We ran RPBE//rev-vdW-DF2 on the reaction Rh(EtCp)(chd)* → Rh(cyclo[CH2CHCHCHCHCH])(EtCp)* + H* on Rh(111) precovered with 1.3 (EtCp) per nm² (1.57 nm² cell, chd: 1,3-cyclohexadiene) and found that its ΔΔE_TS (covered − clean, each vs. gas phase) is 0.48 eV. When the reaction MoO2I2* + Al* → MoO2I* + AlI* on Mo(110) precovered with 14.3 Al per nm² (1.12 nm² cell) is calculated with rev-vdW-DF2 (remark: this method missed its lab check on clean surfaces' barriers; only an estimate, as no saddle converged), the ΔΔE_TS (covered − clean, each vs. gas phase) is 2.54 eV. When SiH<sub>2</sub>I<sub>2</sub>* scission to SiHI<sub>2</sub>* + H* on Si-terminated IrSi (011) (axis convention b < a < c) precovered by 8.9 Cl nm⁻² (1.57 nm² cell) is calculated with r²SCAN+rVV10//rev-vdW-DF2 (remark: the same calculation in rev-vdW-DF2 missed its lab check on clean surfaces' barriers; only an estimate, as no saddle converged; it binds differently on the clean surface), the ΔΔE_TS (covered − clean, each vs. gas phase) is 1.43 eV. We ran r²SCAN+rVV10//rev-vdW-DF2 on the reaction SiH2Cl2* → SiH2Cl* + Cl* on Si-terminated TaSi2(10-12) precovered with 7.9 CH3O per nm² (1.53 nm² cell) (remark: the same calculation in rev-vdW-DF2 missed its lab check on clean surfaces' barriers; the layer has a lower arrangement that the search missed; the saddle has no imaginary mode on a rigid slab; the surface itself rearranges; counts from the reactant's rearranged layer; the top may be too high, as its layer is in a higher form than the reactant's; the search may have missed a lower arrangement of the layer; may include a further rebuilding of the surface; a lower path, on which other bonds change too, may exist; the barrier may be too low, as DFT didn't follow the whole path; it binds differently on the clean surface) and found that its ΔΔE_TS (covered − clean, each vs. gas phase) is 1.25 eV.